First-principles data

When a surface Ga atom (bonded to 3 N; 0.3 Å below the surface's top heavy atom; one of 6 alike) of bare (10$\bar{1}$0) face of GaN is calculated with r²SCAN ΔSCF on r²SCAN+rVV10 geometries (remark: its lab check passed, but had no case like this), the core-level Ga 2p3/2 binding-energy shift (relative to the substrate's own line) is 0.65 eV, the initial-state part of the Ga 2p3/2 shift (relative to the substrate's own line) is 0.68 eV and the final-state (screening) part of the Ga 2p3/2 shift (relative to the substrate's own line) is -0.03 eV. We ran PBEsol ΔSCF on r²SCAN+rVV10 geometries on a surface Ga atom (bonded to 3 O, and to C of the adsorbate; 1.8 Å below the adsorbate-free surface's top heavy atom) beside intact adsorbed C2H4 on bare a-InGaZnO$_4$ (adsorbed at an areal density of 0.86/nm²) (remark: its lab check passed, but had no case like this; one small patch, and a learned potential made the glass; a bond of the surface opens) and found that its core-level Ga 2p3/2 binding-energy shift (relative to the substrate's own line) is -0.23 eV. We ran PBEsol ΔSCF on r²SCAN+rVV10 geometries on a Ga atom (in C2H6GaO; bonded to O and C, and to 2 O of the surface) of the adsorbed product of the step O-GaEt2* + H2O → O-GaEt(OH)* + C2H6 (earlier: GaEt3 binds at O-H and loses Et as C2H6) on low-cristobalite SiO$_2$ (101) facet terminated by single silanols at 4.9/nm² (adsorbed at an areal density of 0.61/nm²) (remark: not checked against measurements; the product may have lower forms) and found that its core-level Ga 2p3/2 binding-energy shift (relative to Ga bonded to 3 C in gaseous GaEt3) is 0.68 eV. When a Ga atom (in C2H6Ga; bonded to 2 C, and to 2 O of the surface) of the adsorbed product of the step O-H* + GaMe3 → O-GaMe2* + CH4 on hydroxyl-terminated beta-Ga$_2$O$_3$ (010) surface carrying 5.8 OH/nm² at terminal sites and 5.8 OH/nm² at bridging sites (adsorbed at an areal density of 0.73/nm²) is calculated with HSE06 ΔSCF on r²SCAN+rVV10 geometries (remark: its lab check passed, but had no case like this; the product may have lower forms), the core-level Ga 2p3/2 binding-energy shift (relative to the substrate's own line) is -0.37 eV.